[r²SCAN+rVV10] GeS2 (amorphous), reaction Ge-S + H2O → Ge-OH + H-S of one molecule with one Ge-S bond, at one 2.15 Å bond picked for a low transition state, with the attacked Ge bonded to 3 S, and the leaving S to 2 Ge at an angle of 105° to the bond, with the molecule beside it, before it reacts (remark: a learned potential made the glass): r(Ge_attacked–S_leaving) = 2.19 Å, Ge–O distance (attacked atom to the molecule's O) = 1.94 Å, O–H distance (O from the molecule, H the transferred atom) = 0.99 Å, S···H distance (leaving atom to transferred atom) = 3.43 Å
[r²SCAN+rVV10] otherwise H-passivated (110) surface of Si, band of the Si-H stretch of SiH bonded to three Si (3 modes per cell) at the reacting site before the step SiHCl3(g) → SiHCl2* + Cl* (at two bonded surface atoms (bare Si and bare Si)), 1.3 nm² cell (remark: not checked against measurements; this method's intensities are noisy on Si and Ge, and weak ones by twofold or more): infrared intensity per cell for polarization perpendicular to the surface = 26 km/mol
[r²SCAN+rVV10] clean Si(001)-(2×1) surface with one P substituted just below the reaction site, reaction Si2H6(g) → Si2H5* + H* (dissociative adsorption) at the two atoms of one dimer (bare Si and bare Si), 2.36 nm² cell (remark: this method missed its lab check on barriers): forward reaction barrier from the adsorbed state = 0.42 eV, energy of the transition state above the separated reactants = -0.18 eV, backward reaction barrier = 2.30 eV, effective energy barrier (largest climb from any state to any later state on the path) = 0.42 eV
[optB88-vdW//rev-vdW-DF2] reaction 3 MoBr4(g) + 1/2 Si2Cl6(g) + 15/2 H2(g) → Mo3Si(s) + 12 HBr(g) + 3 HCl(g) (remark: this method missed its lab check, putting depositions too far uphill): electronic contribution to the reaction energy = 4.76 eV, Gibbs free energy of reaction at 200 °C and 1 bar partial pressure of each gas = 2.11 eV, Gibbs free energy of reaction at 300 °C and 1 bar partial pressure of each gas = 1.58 eV, Gibbs free energy of reaction at 400 °C and 1 bar partial pressure of each gas = 1.08 eV